## Mo2OsTe4 (P-1)
r²SCAN results
mean atomic volume: 26.0 Å^3/atom

## Sr3WO6 (C2/m), +2% biaxial strain in the (010) plane
HSE06 results
calculated smallest valence-to-conduction band gap at the same k-point: 4.591 eV
hole effective mass (harmonic mean over directions): 2.264 mₑ
energy difference ΔE with respect to the unstrained lattice: 7.277 meV per atom
average in-plane stress (σ_xx + σ_yy)/2 (tensile > 0): 3.946 GPa